r2SCAN+rVV10 predicts that NaLi2Bi in Fm-3m has a density of 4.91 g/cm³, an energy above competing phases of -17 meV/atom and a cohesive energy of 2.33 eV/atom.
DFT (r2SCAN) gives Au1 Pd4 Se2 Tl2 in P4/mmm a phonon-limited resistivity at 300 K along the best direction of 51.57 μΩ cm, a ratio of the highest to the lowest resistivity by direction of 2.16, a phonon-limited resistivity at 77 K by Ziman's formula in r2SCAN of 12.91 μΩ cm, a rise of the phonon-limited resistivity with temperature at 300 K in r2SCAN of 0.346 % per K, a Drude lifetime of the electrons at 300 K in r2SCAN of 9.5 fs and a plasma energy in r2SCAN of 2.86 eV.